Ti2Rh (I4/mmm) was studied in HSE (remark: doubtful: it includes the strain energy of another functional's geometry), where its E$_f$ equals -0.77 eV/atom.
Within GGA-PBEsol, Ti$_4$SnN$_2$ (Cmcm) is found to have an E$_f$ of -1.28 eV/atom.
Within MS2, wurtzite germanium carbide (P6$_3$mc) (remark: doubtful: it includes the strain energy of another functional's geometry) is found to have an E$_f$ of 0.41 eV/atom.
Within SevenNet-l3i5 (machine-learned potential), Pt$_2$PdMn$_3$ (P3m1) (remark: not the ground state) is found to have an E$_f$ of 0.05 eV/atom.
CsHg$_2$AlTe$_4$ (I222) was studied in HSE, where its E$_f$ equals -0.60 eV/atom.
Within GGA-PBEsol, AgCu$_3$Al$_6$ (P3m1) is found to have an E$_f$ of -0.11 eV/atom.
Co$_2$NiSn (P4/mmm) was studied in RPA@PBEsol (remark: doubtful: it includes the strain energy of another functional's geometry), where its E$_f$ equals 0.01 eV/atom.
chromium ditelluride (CrTe$_2$) (C2/m) was studied in rev-vdW-DF2, where its E$_f$ equals -0.15 eV/atom.
Ni$_3$AuSn$_3$ (Cm) was studied in GGA-PBEsol, where its E$_f$ equals -0.20 eV/atom.
Within SOGGA, PrCuO3 (R-3c) is found to have an E$_f$ of -2.06 eV/atom.
Sr2CoNbO6 (Fm-3m) was studied in HSE (remark: doubtful: it includes the strain energy of another functional's geometry), where its E$_f$ equals -2.67 eV/atom.
Ni$_3$PtCu$_4$ (P2/m) was studied in GGA-PBEsol, where its E$_f$ equals -0.02 eV/atom.